When an unsupported (-111) nanosheet comprising 6 cationic layers of m-HfO2 (P21/c) (bare slab, 2 Sc_Hf + 1 V_O per 44 Å² cell, Sc in the 2nd cation layer) is calculated with r2SCAN on r2SCAN+rVV10 geometries (remark: not checked against measurements; includes a move of the O vacancy to the surface), the energy of solution of Sc from cubic bixbyite Sc2O3, releasing monoclinic HfO2 is 0.451 eV per Sc and the vacuum-level step change ΔΔE_vac (doped minus undoped, dopant side minus opposite side) is -0.73 eV.
When a free-standing (0001) film of 7 cation layers cut from wurtzite (P63mc) AlN (2×2 cell, with 3 × (OH⁻ added on the positive face and H⁺ added on the negative face), doped with 1 Sc for Al per 33 Å² cell, dopants in the middle layers) is calculated with r2SCAN+rVV10 (remark: not checked against measurements), the solution energy (taking up rock-salt ScN and giving off wurtzite AlN) is 1.470 eV per Sc.
We ran LDA on r2SCAN+rVV10 geometries on a free-standing (101) film of 6 cation layers cut from tetragonal (P42/nmc) ZrO2 (indexed on a 3.6 × 3.6 × 5.2 Å cell, bare, doped with 2 Sc for Zr and 1 O vacancy per 45 Å² cell, dopants in the second cation layer) (remark: not checked against measurements; the doped film is only metastable) and found that its energy of solution of Sc from cubic bixbyite Sc2O3, releasing monoclinic ZrO2 is 0.092 eV per Sc and its vacuum-level step change ΔΔE_vac (doped minus undoped, dopant side minus opposite side) is -0.85 eV.
When a wurtzite GaN (0001) slab model (space group P63mc, 7 cation layers, no substrate) (p(2×2), +P face capped with 3 OH⁻ and −P face with 3 H⁺, 1 Sc on Ga sites per 35 Å², dopants in the top cation layer of the −P face) is calculated with r2SCAN+rVV10 (remark: not checked against measurements), the solution energy (taking up rock-salt ScN and giving off wurtzite GaN) is 1.276 eV per Sc.